Simulation summary

Task: estimate the rev-vdW-DF2 result for CHCHC adsorbed on Si-terminated C54-TiSi2(111).
Answer: sum of net atomic Bader charges over the adsorbate -2.57 e, ΔWF on adsorption, 1.36 nm² per adsorbate -0.15 eV and largest harmonic frequency of the adsorbed species 3022 cm^-1

Q: What does optB88-vdW//rev-vdW-DF2 give for CH3* dissociation to CH2* + H* at the (321) surface of molybdenum (remark: not checked against measurements)?
A: The energy of reaction with all species adsorbed separately is -0.02 eV.

Q: What does PBEsol + Boltzmann transport with a constant mean free path give for LaTiGe3 (P63/mmc) (r2SCAN structure) (remark: the same calculation in r2SCAN missed its lab check; a component's sign depends on the scattering that is assumed)?
A: The ordinary RH (B ∥ a, B → 0, 295 K) is -5.97 ×10⁻¹⁰ m³/C, the low-field ordinary Hall coefficient RH at 295 K for B ∥ c is -5.28 ×10⁻¹⁰ m³/C and the direction-averaged ordinary low-field Hall coefficient RH at 295 K (negative for electrons) is -5.74 ×10⁻¹⁰ m³/C.

Q: What does PBE0-D3(BJ)//ωB97X-D3(BJ) give for the gas-phase oxidative addition of SiH2Cl2 to Co(CO)3 to form CoH(SiHCl2)(CO)3 (remark: the same calculation in ωB97M-V missed its lab check on transition metals' reaction enthalpies; the bond is only partly broken in the product)?
A: The ΔH of reaction at 298 K is -63.2 kJ mol⁻¹.

Q: What does r2SCAN on r2SCAN+rVV10 geometries give for a Cl atom (bonded to Al; one of 3 alike) of intact adsorbed AlCl3 on fluorinated MgO(111), with 13.1 bridging F per nm² (coverage 1.09 per nm²)?
A: The ground-state Bader charge of Cl is -0.79 e, the Bader charge of Cl with the core hole (hole charge included) is 0.04 e and the change in adsorbate Bader electron population from the ground state to the core-hole state (overestimates electron transfer) is 0.06.

Q: What does HSE06 ΔSCF on r2SCAN geometries give for the Li_Zn–Si_Zn pair in wurtzite ZnO (charge +1, atom: Si with 4 O at 1.64 to 1.67 Å, part of the defect) (remark: such values missed their lab check; the frozen core may make Si's shifts 10 to 20% too large)?
A: The Si 2p core-level shift with respect to Si_Zn in the +2 charge state is -0.50 eV.

Q: What does RPBE give for W at the Σ5 (310)[001] symmetric tilt grain boundary in fcc Ir (one solute atom per 0.94 nm²) (remark: the same calculation in r2SCAN missed its lab check)?
A: The segregation energy at the most stable site, relative to a substitutional site in bulk Ir (negative = favorable segregation) is -0.29 eV.

Task: estimate the r2SCAN with semicore states result for an O atom (bonded to 1 In and 3 Zn at 1.96 to 2.12 Å) in amorphous indium zinc oxide with an atomic In:Zn ratio of 1:3 (defect-free, quenched sample 2) (remark: such values missed their lab check; a learned potential made the glass).
Answer: ¹⁷O quadrupole coupling constant (C_Q) 3.05 MHz

Task: estimate the r2SCAN+rVV10//rev-vdW-DF2 result for the reaction Ni(NO)* → Ni* + NO* on Al/Ni-terminated NiAl(110) (remark: this method puts whole depositions too far uphill).
Answer: energy of reaction with all species adsorbed separately 0.20 eV

Task: estimate the PBEsol ΔSCF on r2SCAN+rVV10 geometries result for a surface Ru atom (bonded to 6 Al and 4 Ru, and to 2 Cl of the adsorbate; 0.2 Å above the adsorbate-free surface's top heavy atom) beside reacted InCl3 (split into ClIn (on Ru) and 2 × Cl (on Al and Ru)) on bare RuAl(110) (coverage 1.00 per nm²) (remark: its lab check passed, but had no case like this; other products may be lower).
Answer: Ru 3d5/2 binding energy shift relative to the substrate peak 0.20 eV

Task: estimate the r²SCAN result for an Y_Hf center in ordered Hf0.5Zr0.5O2 (Pc) (polar orthorhombic phase, Hf and Zr in alternate (001) planes, charge -1) (remark: such values missed their lab check, which had only other elements).
Answer: Zr 3d BE(defective) − BE(pristine), initial state only, 2-atom mean for the lower-valued of 2 kinds of site at 3.5 Å from the defect centre -0.21 eV, mean Zr 3d BE shift vs. defect-free bulk in the initial-state approximation (2 atoms 3.5 Å from the defect centre, higher-valued of 2 groups at this distance) -0.16 eV and initial-state Zr 3d core-level binding energy shift relative to the pristine crystal for an atom 3.7 Å from the defect center -0.26 eV

Task: estimate the RPBE + transition-state theory with r2SCAN vibrations result for the Al adatom on Al-terminated fluorite AuAl2(111) (ideal cut, lowest-energy termination) (remark: the same calculation in r2SCAN missed its lab check on pure metals' adatoms; this ideal face wouldn't be stable in equilibrium).
Answer: base-10 logarithm of the defect diffusion coefficient (cm²/s) at 300 °C -7.6

Task: estimate the r²SCAN result for an In atom (with a share of the trapped electrons; neighbours O at 2.11, 2.27, 2.32, 2.40 and 2.44 Å; nearest metal Ga at 2.65 Å; 2.29 Å from the defect) at an O vacancy holding one H (charge -1; as H on metal; the missing O was bonded to 3 In and 1 Ga; nearest metals Ga at 2.0 Å, Ga at 2.2 Å, In at 2.3 Å, In at 2.3 Å and In at 2.9 Å) in amorphous InGaZnO4 (remark: not checked against measurements; a learned potential made the glass; metals trap two of the electrons, and in HSE06 such forms are almost never as stable as charge +1; includes a lasting rearrangement of the glass; without the cell's charged background, about 0.2 eV higher per unit of positive charge; with the core hole its sign may differ).
Answer: In 1s binding energy shift in the initial-state approximation, relative to the In mean in the pristine film 0.21 eV and initial-state In 1s core-level shift (CLS) from the same atom's binding energy in the pristine structure 0.11 eV

Q: What does PBE0-D3(BJ) give for the gas-phase reaction HfH4 + H2O → HfH3(OH) + H2 (remark: not checked against measurements)?
A: The enthalpy change of the reaction at 298 K is -201.1 kJ mol⁻¹ and the ΔS of reaction at T = 298 K and p = 1 bar is -8 J/(mol K).

Q: What does rev-vdW-DF2 give for 5L WS2 (AbA BcB AbA CaC AcA) (sites lettered from the bottom, anions in capitals) (remark: not checked against measurements)?
A: The vacuum-aligned VBM (upper-side vacuum) is -5.286 eV and the CBM energy referenced to the top-surface vacuum level is -4.244 eV.

Task: estimate the PBEsol result for the band of the twist of CH2 bonded to C and Si (mixed with the rock of CH3 bonded to C; the higher in wavenumber of 2 such; one mode per cell) at the reacting site after the step O-H* + Si(nPr)(OMe)3 → O-Si(nPr)(OMe)2* + MeOH on amorphous SiO2 with a surface OH density of 4.1 nm⁻² (1.5 nm² cell) (remark: not checked against measurements; one small patch, and a learned potential made the glass; the product may have lower forms; rough, from few k-points).
Answer: IR band intensity per simulation cell (sum over both field directions parallel to the surface) 58 km/mol

Q: What does scalar-relativistic MP2 give for an isolated pair of neutral Cr and Mo atoms (lowest electronic state found, classical scattering by the repulsive part of the potential, by centre-of-mass energy) (remark: not checked against measurements; less sure, as one determinant describes the pair poorly; far from CCSD(T), as second order isn't enough)?
A: The cross section for momentum transfer at an energy of 100 eV is 3.46 Å², the cross section for momentum transfer at an energy of 300 eV is 2.31 Å², the cross section for momentum transfer at an energy of 1000 eV is 1.34 Å² and the cross section for momentum transfer at an energy of 3000 eV is 0.693 Å².

Task: estimate the HSE06 result for C on O's site next to a vacancy of O in bixbyite In2O3 (Ia-3) (charge +1, spin 1/2, about C1 symmetry, nucleus: In with 5 O at 2.12 to 2.23 Å and 1 C at 2.45 Å, 2.45 Å from the atom with the most spin) (remark: this charge is never the stable one).
Answer: CQ(¹¹⁵In) 82.8 MHz, asymmetry parameter η 0.85, site spin magnetisation (Voronoi-cell integration) 0.057 electrons, l = 0 projected spin population in the atom's PAW sphere 0.013 electrons, p contribution to the site's PAW-sphere spin magnetisation 0.023 electrons and integrated d spin density inside the atomic PAW sphere 0.016 electrons

Task: estimate the detailed balance with unit sticking on optB88-vdW//rev-vdW-DF2 result for C6H6 adsorbed on the Si-terminated (10-11) surface of hexagonal MoSi2 (remark: the same calculation in rev-vdW-DF2 missed its lab check on binding energies).
Answer: log10 of the rate constant for desorption in s⁻¹ at 200 °C 9.3, log10 of the rate constant for desorption in s⁻¹ at 300 °C 10.2 and log10 of the rate constant for desorption in s⁻¹ at 400 °C 10.8

Task: estimate the HSE06 on r2SCAN+rVV10 geometries result for AlN:La (16.7 cat%), layered hexagonal structure with the layers fixed flat (stress-free, one quasi-random Al40La8N48 cell) (remark: this method missed its lab check).
Answer: calculated band gap (counting any defect levels) 2.86 eV

Task: estimate the ωB97M-V/C-PCM//B3LYP-D4 result for the aqueous cleavage of the Si-N bond of Si(OH)2F-NHSiH3 (a cluster model of silicon nitride) by F⁻ (3 further explicit waters, etchant at 1 mol/L, associative path) (remark: this method missed its lab check; ωB97M-V's Si-N barriers are far below those from measured etch rates).
Answer: activation free energy at 25 °C (largest rise from the reactants or any earlier minimum) 58.7 kJ mol⁻¹ and log10 k (Eyring, per bond, k in s⁻¹, 25 °C, 1 M etchant) 2.5

Task: estimate the r2SCAN+rVV10//rev-vdW-DF2 result for the reaction Ru(Me-amd)2* + H* → Ru(Me-amd)* + HMe-amd* on Ru/Si-terminated CsCl-type RuSi(110) (HMe-amd: N,N'-dimethylacetamidine, Me-amd: N,N'-dimethylacetamidinate) (remark: this method puts whole depositions too far uphill).
Answer: energy of reaction with all species adsorbed separately 1.06 eV

Task: estimate the ωB97M-V//ωB97X-D3(BJ) result for the gas-phase ion-pair formation e⁻ + TiF4(NMe3) → TiF3(NMe3)⁺ + F⁻ + e⁻ (remark: not checked against measurements).
Answer: thermodynamic threshold energy at 0 K 8.73 eV

Q: What does rev-vdW-DF2 on r2SCAN+rVV10 geometries give for Ag/1H-MoS2 free-standing monolayer with a four-S vacancy cluster made of two adjacent empty columns (one Ag atom) (remark: not checked against measurements)?
A: The activation energy for penetration of the sheet from the site where it lands is 3.02 eV.

Q: What does r²SCAN give for aluminum substituting for nickel at the Σ5 (210)[001] symmetric tilt grain boundary in fluorite NiSi2 (substituting for Ni 1.4 Å from the boundary plane, one solute atom per 1.30 nm²) (remark: not checked against measurements)?
A: The impurity segregation energy with respect to a substitutional lattice site in bulk NiSi2 (negative if bound) is -1.96 eV.

Task: estimate the B2GP-PLYP-D3(BJ)//ωB97X-D3(BJ) result for the gas-phase dissociative electron attachment e⁻ + ZnH(OEt) → Zn(OEt)⁻ + H (remark: not checked against measurements).
Answer: thermodynamic threshold energy at 0 K 1.71 eV

Task: estimate the harmonic transition-state theory on RPBE//rev-vdW-DF2 result for the surface reaction CH3OH_ads → CH2OH_ads + H_ads on CoSi(100), Co/Si termination.
Answer: log10(kf/s⁻¹) at 200 °C 3.3, log10(kf/s⁻¹) at 300 °C 5.0, log10(kf/s⁻¹) at 400 °C 6.1, log10(k_rev/s⁻¹) at 300 °C, per site at unit coverages 9.6 and log10 of the reactive sticking coefficient at 300 °C -9.5

Task: estimate the r2SCAN+rVV10 result for SiH3(NMe2) adsorbed on amorphous HfO2 with 6.7 F per nm² (coverage 0.84 per nm², intact) (remark: not checked against measurements; one small patch, and a learned potential made the glass; the surface is metastable, as it has a lower form).
Answer: E_slab+ads − E_slab − E_ads,free -1.35 eV

Q: What does r²SCAN give for a Hf_Al center in wurtzite AlN (in its lowest form at each charge) (remark: not checked against measurements)?
A: The transition level ε(+/0) measured from the VBM is 4.32 eV, the pressure derivative of the (+1/0) level position above the valence-band maximum is 10 meV/GPa and the ∂(E_CBM − ε(+1/0))/∂P is 32 meV/GPa.

Task: estimate the r²SCAN result for a P_Ce center in cubic CeO2.
Answer: phosphorus Bader net charge at a total defect charge of +1 3.86 e

Q: What does harmonic transition-state theory on rev-vdW-DF2 give for the reaction CHCHCHCHC* → CHCCHCHC* + H* on Al-terminated γ-TiAl(110) (remark: this method missed its lab check on barriers; the surface itself rearranges)?
A: The log10(kf/s⁻¹) at 200 °C is -0.8, the log10(kf/s⁻¹) at 300 °C is 1.6, the log10(kf/s⁻¹) at 400 °C is 3.2 and the log10(k_rev/s⁻¹) at 300 °C, per site at unit coverages is -1.0.

Task: estimate the r2SCAN+rVV10 result for a wurtzite Al0.67Sc0.33N(0001) capacitor with short-circuited Rh(111) electrodes (8 cation planes thick, ordered alloy with zigzag chains of the rarer cation, fcc Rh strained to fit the film, abrupt single-domain model, planes counted from the interface that the polarization points away from) (remark: not checked against measurements).
Answer: mean net Bader charge on the cations of cation layer 7 2.22 e and mean net Bader charge on the cations of cation layer 8 2.15 e